DFT results

At the r²SCAN level, a neutral Al vacancy (site 1 of 5) in Al5P4As (space group Cm) (50-atom cell, from the pure elements) (remark: doubtful: the run may have ended in a false, metastable or unconverged electronic or spin state) shows an energy of formation of 5.12 eV.

At the PBEsol level, a neutral selenium vacancy (next to 2 Be) in MgBeSe<sub>2</sub> (space group Cm, monoclinic) (48-atom supercell, elemental reference states) shows an energy of formation of 3.88 eV.

At the LDA level, neutral nickel on the tungsten site in WRhPtNi (space group I-4m2, tetragonal) (32-atom supercell, elemental reference states) (remark: doubtful: it includes the strain energy of another functional's geometry) shows an energy of formation of 1.18 eV.

According to TM, a neutral silver vacancy (site 2 of 2) in MgAg<sub>6</sub>Bi (space group P-6m2, hexagonal) (24-atom supercell, elemental reference states) (remark: doubtful: it includes the strain energy of another functional's geometry) has an energy of formation of 0.82 eV.

According to r²SCAN, a neutral Te vacancy in CuAlSeTe (space group I212121) (32-atom cell, from the pure elements) has an energy of formation of 3.08 eV.

According to PET-OMat-S (machine-learned potential), a neutral titanium vacancy (next to 6 Se) in Hf<sub>3</sub>Ti<sub>2</sub>Se<sub>9</sub>Te (space group P3m1, trigonal) (45-atom supercell, elemental reference states) (remark: doubtful: it includes the strain energy of another functional's geometry) has an energy of formation of 4.28 eV.

According to r2SCAN+rVV10, a neutral tellurium vacancy (3-fold site) in Ba<sub>2</sub>NiTe<sub>4</sub>O<sub>10</sub>Cl<sub>2</sub> (space group P-1, triclinic) (38-atom supercell, elemental reference states) (remark: doubtful: it includes the strain energy of another functional's geometry) has an energy of formation of 6.84 eV.

At the WC level, neutral phosphorus on the nitrogen site (site 2 of 2) in Ga<sub>4</sub>N<sub>3</sub>P (space group I-42m, tetragonal) (32-atom supercell, elemental reference states) (remark: doubtful: it includes the strain energy of another functional's geometry) shows an energy of formation of 2.00 eV.

At the OFR2 level, a neutral titanium vacancy in Ti<sub>2</sub>PtSi<sub>2</sub> (space group P4/mbm, tetragonal) (30-atom supercell, elemental reference states) (remark: doubtful: it includes the strain energy of another functional's geometry) shows an energy of formation of 2.20 eV.

According to AM05, a neutral molybdenum vacancy (site 2 of 4) in MoO<sub>3</sub> (space group P1, triclinic) (32-atom simulation cell, Mo-rich chemical potentials) (remark: doubtful: it includes the strain energy of another functional's geometry) has an energy of formation of 10.30 eV.

At the r2SCAN+rVV10 level, a neutral oxygen vacancy (site 1 of 3) in FeTeO<sub>3</sub>F (space group P2<sub>1</sub>/c, monoclinic) (48-atom supercell, elemental reference states) (remark: not the ground state; doubtful: it includes the strain energy of another functional's geometry) shows an energy of formation of 3.48 eV.

According to r²SCAN, neutral yttrium on the iridium site in Y<sub>2</sub>VIr<sub>3</sub> (space group R-3m, rhombohedral) (24-atom supercell, elemental reference states) has an energy of formation of 3.62 eV.

At the PBEsol level, a neutral sodium interstitial in CsRbNa<sub>2</sub>Se<sub>2</sub> (space group P4mm, tetragonal) (24-atom supercell, elemental reference states) shows an energy of formation of 1.75 eV.

According to LDA, a neutral sulfur vacancy (next to 2 Nb and 1 Ni) in NiNb<sub>2</sub>S<sub>6</sub> (space group C2/m, monoclinic) (27-atom supercell, elemental reference states) (remark: doubtful: it includes the strain energy of another functional's geometry) has an energy of formation of 2.54 eV.

At the r²SCAN level, a neutral C vacancy in Ti3C2As (space group P63/mmc) (48-atom cell, from the pure elements) shows an energy of formation of 2.36 eV.

According to PBEsol, a neutral iridium vacancy in Zr<sub>3</sub>Ir<sub>2</sub>RhAl<sub>3</sub> (space group P31m, trigonal) (27-atom supercell, elemental reference states) has an energy of formation of 2.72 eV.

At the PET-OMat-S (machine-learned potential) level, a neutral selenium vacancy (site 1 of 3) in Hg<sub>7</sub>Se<sub>3</sub>Te<sub>4</sub> (space group Cm, monoclinic) (42-atom supercell, elemental reference states) shows an energy of formation of 0.97 eV.

At the HSE06 level, a neutral platinum vacancy (11-fold site) in Pt<sub>2</sub>Zn<sub>3</sub>Sn<sub>2</sub> (space group P6<sub>3</sub>/mmc, hexagonal) (42-atom supercell, elemental reference states) (remark: doubtful: it includes the strain energy of another functional's geometry) shows an energy of formation of 2.41 eV.

According to SevenNet-l3i5 (machine-learned potential), a neutral sulfur vacancy (site 4 of 6) in Zn<sub>7</sub>S<sub>6</sub>Se (space group R3m, rhombohedral) (42-atom supercell, elemental reference states) has an energy of formation of 3.91 eV.

At the rev-vdW-DF2 level, neutral interstitial boron in W<sub>3</sub>MoRu<sub>12</sub> (space group Pmm2, orthorhombic) (32-atom supercell, elemental reference states) (remark: doubtful: it includes the strain energy of another functional's geometry) shows an energy of formation of 0.23 eV.

According to SevenNet-0 (machine-learned potential), a neutral aluminum vacancy in Al<sub>2</sub>SnO<sub>5</sub> (space group Cmcm, orthorhombic) (48-atom supercell, elemental reference states) has an energy of formation of 10.68 eV.

According to LDA, neutral selenium on the molybdenum site (site 2 of 3) in TaMo<sub>3</sub>Se<sub>7</sub>Te (space group P3m1, trigonal) (36-atom supercell, elemental reference states) (remark: doubtful: it includes the strain energy of another functional's geometry) has an energy of formation of 4.33 eV.

According to MS-PBEl, neutral interstitial carbon in Pd<sub>3</sub>Al (space group I4/mcm, tetragonal) (32-atom simulation cell, Al-rich chemical potentials) (remark: doubtful: it includes the strain energy of another functional's geometry) has an energy of formation of 0.87 eV.

At the r²SCAN level, neutral aluminum on the gallium site (site 4 of 4) in Ga<sub>2</sub>Al<sub>2</sub>AsSb<sub>3</sub> (space group Cm, monoclinic) (48-atom supercell, elemental reference states) shows an energy of formation of -0.07 eV.